Computed values

At the r2SCAN+rVV10 level, the band of the O-H stretch of weakly hydrogen-bonded OH bonded to Si (the lower in wavenumber of 2 such; one mode per cell) at the reacting site before the step O-H* + Si(nPr)Cl3 → O-SiCl3* + C3H8 on hydroxylated α-cristobalite SiO2(101) (single silanols, 4.9 OH/nm²) (simulation cell of 1.6 nm²) (remark: not checked against measurements) shows an infrared intensity (per cell, field normal to the surface) of 18 km/mol.